First-principles data

ωB97X-D3(BJ) gives gaseous SiBrI2⁻ (singlet, anion of: bromodiiodosilyl radical) a Si–Br distance of 2.345 Å, a Si–I distance (center to ligand) of 2.571 Å, a Br-Si-I bond angle of 98 ° and an angle subtended at Si by two I atoms of 98 °.
ωB97X-D3(BJ) predicts that gaseous SiBr(NMe2)3⁻ (doublet, anion of: bromotris(dimethylamino)silane) (remark: the ion is at best metastable) has a Si–Br distance of 3.017 Å, a distance from the Si centre to the nearest ligand N atom of 1.751 Å, a largest Si–N separation between centre and ligand of 1.768 Å, a smallest Br–Si–N bond angle of 88 °, a largest Br–Si–N bond angle of 146 ° and a θ_min(N–Si–N) of 101 °.
B3LYP-D4/C-PCM gives the first transition state in the aqueous cleavage of the Si-Br bond of SiH3-Br by HF (3 further explicit waters, etchant at 1 mol/L, associative path; at this point: Si-F forms and 2 H transfers) a silicon–bromine separation along the bond to the leaving group of 2.324 Å, an unsigned wavenumber of the imaginary mode of 92 cm^-1, a length of the partially formed Si-F bond of 2.471 Å and an angle of the bond being formed to the leaving-group bond of 179 °.
ωB97X-D3(BJ) gives the SiBr4 + HCOOH → SiBr3OCHO + HBr protolysis transition state in the gas phase (on the singlet potential energy surface) a bond-breaking Si···Br distance of 2.75 Å, a Mayer bond order for the Si-Br bond being cleaved of 0.49, a bond-breaking H···O distance of 1.14 Å, a Mayer bond order for the H-O bond being cleaved of 0.56, a r_Si–O (forming bond) of 1.74 Å and a Mayer bond index for the forming Si-O bond of 0.88.
ωB97X-D3(BJ) gives an intermediate in the gas-phase ligand-exchange reaction SiBr4 + AlH(CH3)2 → SiHBr3 + Al(CH3)2Br (on the singlet surface, new bonds made with the old ones still present) a silicon–bromine distance for the bond that the reaction cleaves of 2.37 Å, a Si-Br MBO (bond broken on reaction) of 0.81, an aluminum–hydrogen distance for the bond that the reaction cleaves of 1.70 Å, an Al-H MBO (bond broken on reaction) of 0.40, a silicon–hydrogen distance for the bond that the reaction forms of 1.62 Å and a Mayer bond order of the Si–H bond formed in the reaction of 0.53.
ωB97X-D3(BJ) gives the protonolysis reaction SiBr4(g) + HCl(g) → SiBr3Cl(g) + HBr(g) a length of the reacting Si–Br bond in the first reactant of 2.18 Å, a Si–Br Mayer bond order in the first reactant (reacting bond) of 1.26, a Hirshfeld atomic charge on silicon in reactant 1 of 0.25 e, an internuclear distance of the reacting H–Cl bond in the second reactant of 1.28 Å and a H-Cl Mayer BO (reacting bond, reactant 2) of 0.99.